First-principles data

LuHBrI (space group P-3m1), P-3m1-type order, 25% pairs of dissimilar atoms / vdW-DF (remark: doubtful: it includes the strain energy of another functional's geometry) / energy relative to the P-3m1 ordering with 10% unlike pairs 0.031 meV/atom